First-principles data

Task: estimate the HSE06 hybrid DFT result for CuInO2 in P63/mmc (on the lattice of CuGaO2).
Answer: calculated smallest direct gap 3.462 eV

Task: estimate the r2SCAN meta-GGA result for Ge2Sb2S5 in Cm.
Answer: calculated smallest direct gap 0.416 eV

Q: What does r²SCAN0 give for Ba4SrZr5O15 in Cmmm?
A: The calculated smallest direct gap is 5.967 eV.

Q: What does HSE06 hybrid DFT give for Si2C3 in I-4m2?
A: The calculated smallest direct gap is 2.559 eV.

Task: estimate the TASK result for Cu2GaAlO4 in Pnnm (-4.5% biaxial strain in the (001) plane, other dimensions held).
Answer: calculated smallest direct gap 2.863 eV

Task: estimate the DFT (PBEsol) result for BeMgO2 in P3m1 (+1.5% strain applied along the [1-100] axis).
Answer: calculated smallest direct gap 4.463 eV

Q: What does PBE0 give for AlGaYN3 in P3m1 (in the unit cell of YScAlN3)?
A: The calculated smallest direct gap is 3.435 eV.

Q: What does HSE06@PBE give for Al2GaP2As in Imm2?
A: The calculated smallest direct gap is 2.393 eV.

Q: What does DFT (PBEsol) give for GaBiO3 in C2/m?
A: The calculated smallest direct gap is 1.709 eV.

Task: estimate the GW (G0W0@PBE) result for cubic diamond (carbon) (-1% equibiaxial strain in (001)).
Answer: calculated smallest direct gap 7.338 eV
Experimentally, unstrained C (diamond, Fd-3m) has a smallest direct gap of 7.3 eV (298 K).

Task: estimate the HSE06 hybrid DFT result for tetragonal BaTiO3 in P4mm.
Answer: calculated smallest direct gap 3.612 eV
As measured, it has a smallest direct gap of 3.13 eV (tetragonal, single crystal, 298 K, from k^2 extrapolation, optical absorption edge).

Task: estimate the PBE0 result for Na2BaS2 in P-3m1.
Answer: calculated smallest direct gap 4.775 eV

Task: estimate the DFT (PBE) result for cotunnite-type barium dibromide.
Answer: calculated smallest direct gap 4.242 eV

Task: estimate the mBJ result for B3N2P in Imm2 (-1.6% strain applied along the [100] axis).
Answer: calculated smallest direct gap 1.442 eV

Q: What does DFT-LDA give for SnGe2N4 in Imma?
A: The calculated smallest direct gap is 0.856 eV.

Task: estimate the DFT (PBEsol) result for Sr3ZrTi2O9 in P-3m1 (+1.5% biaxial strain in the (11-20) plane, other dimensions held).
Answer: calculated smallest direct gap 2.284 eV

Q: What does DFT (PBE) give for double perovskite tricalcium tungstate (+0.8% equibiaxial strain in (001))?
A: The calculated smallest direct gap is 3.321 eV.

Task: estimate the DFT (PBE) result for alpha-aluminum orthoarsenate.
Answer: calculated smallest direct gap 3.865 eV

Task: estimate the GW (G0W0@PBE) result for YAlO3 in Imma.
Answer: calculated smallest direct gap 6.370 eV

Q: What does r²SCAN+D3(BJ) give for ordered In0.25Ga0.75Te in P3m1?
A: The calculated smallest direct gap is 0.638 eV.

Q: What does HSEsol give for Al2SiGeO7 in Cm?
A: The calculated smallest direct gap is 5.583 eV.

Task: estimate the DFT (PBEsol) result for calcite-type aluminium orthoborate.
Answer: calculated smallest direct gap 5.883 eV

Task: estimate the HSE06@PBE result for ordered In0.75Ga0.25Te0.25Se0.75 in P3m1 (shear strain of +1.5% between the [11-20] and [1-100] directions).
Answer: calculated smallest direct gap 0.615 eV

Q: What does SCAN give for hafnium(IV) silicate (HfSiO4) in Cmmm (under 6 GPa)?
A: The calculated smallest direct gap is 2.373 eV.

Q: What does rSCAN give for ordered In0.5Al0.5Sb in R3m (in the unit cell of InGaSb2)?
A: The calculated smallest direct gap is 0.584 eV.

Q: What does rSCAN give for ordered Sn0.5Si0.5O2 in F-43m (under 2 GPa)?
A: The calculated smallest direct gap is 3.867 eV.

Q: What does HSE06@PBE give for ordered In0.5Ga0.5Se0.5Te0.5 in Cm (-1.5% equibiaxial strain in (100))?
A: The calculated smallest direct gap is 0.986 eV.

Q: What does HSE06 hybrid DFT give for ScCu2GaO4 in P-3m1?
A: The calculated smallest direct gap is 3.403 eV.

Task: estimate the HSE06@PBE result for PbFCl-type BaFI (-0.8% strain applied along the [100] axis).
Answer: calculated smallest direct gap 4.775 eV

Task: estimate the PBE0@PBE result for cesium hexafluorobromate(V) (CsBrF6) in R-3.
Answer: calculated smallest direct gap 6.140 eV

Task: estimate the HSE06 hybrid DFT result for zirconium(IV) oxide (ZrO2) in P42/nmc.
Answer: calculated smallest direct gap 5.744 eV
As measured, ZrO2 (tetragonal, P42/nmc) has a smallest direct gap of 5.87 eV (film, nanostructure, 5 nm layers in Al2O3 nanolaminate, Al2O3 absorption subtracted, optical transmission and reflection).

Q: What does HSE06@PBE give for InAgBa2O4 in P4/mmm?
A: The calculated smallest direct gap is 3.018 eV.